MgZnO2 (Cm), +3% uniaxial strain along [001] / PW91 (remark: doubtful: it includes the strain energy of another functional's geometry) / energy difference ΔE with respect to the unstrained lattice: 3.874 meV per atom
BN (P-6m2) / rev-vdW-DF2 / lowest zone-centre optic mode frequency (negative when imaginary): 48.82 cm-1
Nb3TaN4 (Pm-3m) / revPBE (remark: doubtful) / average DOS within approximately ±0.2 eV of the Fermi level: 0.422 states/eV per atom
CuMnSeTe (Fmm2) / rev-vdW-DF2 (remark: not the ground state) / ρ: 6.100 g/cm3 / average nearest-neighbour interatomic distance: 2.485 Å / a-axis length: 7.713 Å / b: 7.747 Å / unit-cell edge length c: 11.85 Å / mean Mn-site bond distance (CN = 8): 2.636 Å